vertical CH/bismuth selenide heterostructure of monolayers by r2SCAN+rVV10 with HSE06 band edges (remark: unreliable, as it has next to no gap; this method failed a lab check: barrier for holes) → VBO (Bi2Se3 relative to CH) -0.704 eV
vertical HfSeS/hafnium disulfide heterostructure of monolayers by r2SCAN+rVV10 with HSE06 band edges (remark: this method failed a lab check: barrier for holes) → VBO (HfS2 relative to HfSeS) -0.740 eV
vertical hafnium diselenide/tungsten disulfide heterostructure of monolayers by r2SCAN+rVV10 with HSE06 band edges (remark: this method failed a lab check: barrier for holes) → VBO (WS2 relative to HfSe2) 0.0179 eV
vertical bismuth oxyiodide/In2Se3-tet heterostructure of monolayers by r2SCAN+rVV10 with HSE06 band edges (remark: this method failed a lab check: barrier for holes) → VBO (In2Se3-tet relative to BiOI) 1.30 eV
vertical molybdenum diselenide/tungsten diselenide heterostructure of monolayers by r2SCAN+rVV10 with HSE06 band edges (remark: this method failed a lab check: barrier for holes) → VBO (WSe2 relative to MoSe2) 0.369 eV
vertical hafnium triselenide/ZrSSe heterostructure of monolayers by r2SCAN+rVV10 with HSE06 band edges (remark: this method failed a lab check: barrier for holes) → VBO (ZrSSe relative to HfSe3) -0.598 eV
vertical bismuth oxychloride/zirconium nitride bromide heterostructure of monolayers by r2SCAN+rVV10 with HSE06 band edges (remark: this method failed a lab check: barrier for holes) → VBO (ZrNBr relative to BiOCl) 1.20 eV
HgI2 on ZrNCl by r2SCAN+rVV10 with HSE06 band edges (remark: this method failed a lab check: barrier for holes) → VBO (ZrNCl relative to HgI2) -0.935 eV
vertical cadmium chloride/gallium germanium telluride heterostructure of monolayers by r2SCAN+rVV10 with HSE06 band edges (remark: this method failed a lab check: barrier for holes) → VBO (GaGeTe relative to CdCl2) 3.61 eV
Mo0.5W0.5Te2 on MoSe2 by r2SCAN+rVV10 with HSE06 band edges (remark: this method failed a lab check: barrier for holes) → VBO (MoSe2 relative to Mo0.5W0.5Te2) -0.631 eV
vertical CH/magnesium thioaluminate heterostructure of monolayers by r2SCAN+rVV10 with HSE06 band edges (remark: this method failed a lab check: barrier for holes) → VBO (MgAl2S4 relative to CH) -0.588 eV
vertical GeBi2Te4/CdPSe3 heterostructure of monolayers by r2SCAN+rVV10 with HSE06 band edges (remark: this method failed a lab check: barrier for holes) → VBO (CdPSe3 relative to GeBi2Te4) -0.880 eV
vertical tin diselenide/tungsten diselenide heterostructure of monolayers by r2SCAN+rVV10 with HSE06 band edges (remark: this method failed a lab check: barrier for holes) → VBO (WSe2 relative to SnSe2) 1.23 eV
vertical cadmium chloride/palladium diselenide heterostructure of monolayers by r2SCAN+rVV10 with HSE06 band edges (remark: this method failed a lab check: barrier for holes) → VBO (PdSe2 relative to CdCl2) 2.97 eV
vertical molybdenum ditelluride/palladium diselenide heterostructure of monolayers by r2SCAN+rVV10 with HSE06 band edges (remark: this method failed a lab check: barrier for holes) → VBO (PdSe2 relative to MoTe2) -0.805 eV
vertical antimonene/zirconium diselenide heterostructure of monolayers by r2SCAN+rVV10 with HSE06 band edges (remark: unreliable, as it has next to no gap; this method failed a lab check: barrier for holes) → VBO (ZrSe2 relative to antimonene) -0.841 eV